## V3Rb2CsF12 (#2)
HSE06 hybrid DFT results
theoretical band gap Eg: 3.33 eV